First-principles data

Q: What does DFT-HSE06 give for interstitial oxygen near the interface between amorphous HfO2 and the underlying amorphous InGa3Zn2O8 (2.5 Å into the amorphous HfO2 from interface 1, bonded to 2 Hf + 1 O at charge +2, bonded to 3 Hf + 1 Zn at charge -2) (remark: one site in one model; a metastable level; the defect moves or rebonds away from this site; this method missed its lab check)?
A: The transition level above valence band of amorphous InGa3Zn2O8 (+1/0) is 1.10 eV, the transition level below conduction band of amorphous InGa3Zn2O8 (+1/0) is 1.76 eV, the transition level above valence band of amorphous HfO2 (+1/0) is 0.56 eV, the transition level below conduction band of amorphous HfO2 (+1/0) is 5.00 eV, the transition level above valence band of amorphous InGa3Zn2O8 (0/-1) is 2.83 eV and the transition level below conduction band of amorphous InGa3Zn2O8 (0/-1) is 0.03 eV.

Task: estimate the HISS result for substitutional indium (In_Al) near the interface in an amorphous Al2O3-on-InGa3Zn2O8 stack, both layers amorphous (2.3 Å into the amorphous Al2O3 from interface 2, at a site bonded to 4 O) (remark: one site in one model; a metastable level in HSE06; the same calculation in HSE06 missed its lab check).
Answer: transition level above valence band of amorphous InGa3Zn2O8 (+1/0) 1.56 eV